{"compound": "tetragonal BeZn₃Te₄", "space_group": "I4̄2m", "method": "HISS", "theoretical energy gap [eV]": 3.1}
{"compound": "tetragonal Ca₄LaSe₅", "space_group": "I4/mmm", "system": "(110) face, film thickness 8.9 Å", "method": "r²SCAN", "specific surface energy [J m⁻²]": 0.5}
{"compound": "Nb3SnS6", "space_group": "P6322", "system": "Ta substituting for Nb (site 2 of 2), 1 in 12", "method": "GFN1-xTB (tight binding)", "DOS near E_F (about ±0.4 eV) [states/eV per atom]": 0.790}
{"compound": "tetragonal RuPt₂Ni₂Al₅", "space_group": "P4mm", "method": "PBEsol", "DOS near E_F (about ±0.2 eV) [states/eV per atom]": 0.377, "Voigt–Reuss–Hill shear modulus [GPa]": 74.83, "isotropic Young's modulus in the Voigt–Reuss–Hill (VRH) scheme [GPa]": 198.7, "elastic modulus C11 [GPa]": 244.0, "elastic modulus C12 [GPa]": 165.8, "elastic modulus C13 [GPa]": 162.2}
{"compound": "tetragonal KNaLaTaO₅", "space_group": "P4/nmm", "system": "molybdenum at the tantalum position, 1/4 substitution", "method": "PBEsol", "total spin magnetic moment of the cell [Bohr magnetons]": 1}
{"compound": "HfZr4CN4", "space_group": "I4mm", "system": "O substituting for N (site 2 of 4), 1 in 20", "method": "PBEsol", "energy of substitution [eV]": -1.6}
{"compound": "tetragonal PdGaAl", "space_group": "I4mm", "method": "OFR2", "DOS near E_F (about ±0.2 eV) [states/eV per atom]": 0.235, "mean carrier speed at the Fermi energy [10⁵ m/s]": 10.17}
{"compound": "wolframite-type zinc tungstate", "system": "scandium at the zinc position, 25% Sc doping", "method": "mTASK", "total spin magnetic moment of the cell [Bohr magnetons]": 1, "highest spin moment of any atom [Bohr magnetons]": 0.438}
{"compound": "tetragonal Ti₅MoZn₄", "space_group": "P4/mmm", "system": "neutral molybdenum-on-titanium antisite defect (site 3 of 3), supercell size: 40 atoms", "method": "HSE06", "DOS near E_F (about ±0.4 eV) [states/eV per atom]": 0.495}
{"compound": "orthorhombic Hf₂Co₅B₄", "space_group": "Fmmm", "system": "ruthenium at the cobalt position (site 1 of 3), 1/15 substitution", "method": "r²SCAN", "DOS near E_F (about ±0.4 eV) [states/eV per atom]": 0.455}
{"compound": "rhombohedral Hf₃ZrTiN₅", "space_group": "R3m", "system": "boron at the nitrogen position (site 2 of 5), 1/20 substitution", "method": "PBEsol", "DOS near E_F (about ±0.4 eV) [states/eV per atom]": 0.318}
{"compound": "Sc4PS2", "space_group": "Cmcm", "method": "vdW-DF2", "DOS near E_F (about ±0.4 eV) [states/eV per atom]": 0.645}